Computed values

Sr2AuSb [Fm-3m] by r2SCAN+rVV10 → net magnetic moment μ 0.00 μB per atom
zinc blende ZnTe by G0W0@r2SCAN → computed G₀W₀ quasiparticle band gap 2.56 eV; vs expt.: band gap = 2.26 eV (bulk)
(041) Dy<sub>2</sub>Au<sub>3</sub>Ga<sub>5</sub> surface [Cmc2<sub>1</sub>] by r2SCAN → surface energy 1.14 J/m2
Rb<sub>3</sub>Hg<sub>2</sub>Cl<sub>7</sub> [I4/mmm] by r2SCAN → V/N 31.2 A^3/atom